Computed values

Al(N(CH3)3) adsorbed on W(110) | rev-vdW-DF2 | shortest bond from adsorbate Al to surface W: 2.55 Å | Al-N bond length within the adsorbate: 2.03 Å | C-N bond length within the adsorbate: 1.49 Å